First-principles data

reaction NbH3Cp2* + H* → NbH3(Cp)* + CpH* on Si-terminated NbSi2(10-12)
functional: rev-vdW-DF2
remark: the saddle is only one stage's, and another may be higher; the barrier may be far too high, as the path may not begin at the reactant's lowest pose; DFT didn't follow the whole path
Nb-C distance in the transition state (breaking bond): 2.31 Å
C-H distance in the transition state (forming bond): 1.57 Å
magnitude of the transition state's imaginary frequency (rigid slab): 1059 cm-1
net Bader charge on the adsorbate in the transition state: -1.75 e
zero-point correction to the forward barrier: -0.12 eV